DFT results

Q: What does r²SCAN give for As replacing Ga near the interface between a HfO$_{2}$ overlayer and GaAs(110) (1.1 Å into the GaAs from interface 2, the lower (110) face of GaAs against HfO2, at a site bonded to 3 As + 1 O) (remark: one site in one model; includes a wider rearrangement of the stack; the defect moves or rebonds away from this site; not converged with the cell's size; the same calculation in HSE06 missed its lab check)?
A: The effective correlation energy U_eff at charge state -1 is -0.47 eV, the effective correlation energy U_eff at charge state -2 is 0.77 eV and the effective correlation energy U_eff at charge state -3 is 0.04 eV.

Q: What does TASK give for V_O near the orthorhombic HfO$_{2}$(100)/amorphous SiO$_{2}$ interface (3.0 Å into the orthorhombic HfO2 from interface 1, at a site bonded to 4 Hf) (remark: one site in one model; the same calculation in HSE06 missed its lab check)?
A: The effective correlation energy U_eff at charge state +1 is 0.26 eV, the effective correlation energy U_eff at charge state 0 is 1.33 eV and the effective correlation energy U_eff at charge state -1 is -0.20 eV.

Task: estimate the TASK result for interstitial O near the interface of amorphous Al2O3 on amorphous SiO2 (0.1 Å into the amorphous SiO2 from interface 2, bonded to 1 Al + 1 O at charge +1, bonded to 3 Al at charge -2) (remark: one site in one model; the same calculation in HSE06 missed its lab check).
Answer: effective correlation energy U_eff at charge state -1 -0.18 eV

Task: estimate the r²SCAN result for O interstitial in amorphous InGaZnO$_{4}$ (at a site where it rests at charge 0 as a peroxide ion, with O bonded to Ga at 2.04 Å, Zn at 2.16 Å, In at 2.27 Å, and O bonded to Ga at 2.06 Å, Ga at 2.15 Å, In at 2.42 Å) (remark: a learned potential made the glass; not checked against measurements, and a related check on crystals missed; a single hole may be bound too weakly; one site in one model; includes a lasting rearrangement of the glass; a lower form of another sort isn't counted).
Answer: effective electron–electron correlation energy U -0.57 eV

Task: estimate the r²SCAN result for a near-interface interstitial O atom in the Al$_{2}$O$_{3}$-on-GaN(0001) stack (2.2 Å into the GaN from interface 1, the Ga face, (0001), of GaN against Al2O3, bonded to 4 Ga at charge +2, bonded to 3 Ga at charge -2) (remark: one site in one model; includes a wider rearrangement of the stack; the defect moves or rebonds away from this site; its depth differs with its charge; the same calculation in HSE06 missed its lab check).
Answer: effective correlation energy U_eff at charge state +1 0.93 eV and effective correlation energy U_eff at charge state 0 1.18 eV

Task: estimate the HSE result for indium on the hafnium site near the interface of a-HfO$_{2}$ on a-InGa$_{3}$Zn$_{2}$O$_{8}$ (5.7 Å into the amorphous HfO2 from interface 1, at a site bonded to 7 O) (remark: one site in one model; involves a charge at which the stack's own anions bond to each other; this method missed its lab check).
Answer: effective correlation energy U_eff at charge state 0 -0.91 eV

Task: estimate the r²SCAN result for nitrogen on the oxygen site near the interface of a-Al$_{2}$O$_{3}$ on a-InGaZn$_{4}$O$_{7}$ (6.4 Å into the amorphous InGaZn4O7 from interface 1, at a site bonded to 1 Ga + 1 In + 2 Zn) (remark: one site in one model; includes a wider rearrangement of the stack; not converged with the cell's size; the same calculation in HSE06 missed its lab check).
Answer: effective correlation energy U_eff at charge state +3 0.44 eV and effective correlation energy U_eff at charge state +2 0.17 eV

Task: estimate the r²SCAN result for aluminum on the zirconium site near the interface of a-ZrO$_{2}$ on a-Al$_{2}$O$_{3}$ (0.7 Å into the amorphous ZrO2 from interface 1, at a site bonded to 7 O) (remark: one site in one model; includes a wider rearrangement of the stack; involves a charge at which the stack's own anions bond to each other; not converged with the cell's size; the same calculation in HSE06 missed its lab check).
Answer: effective correlation energy U_eff at charge state 0 -1.01 eV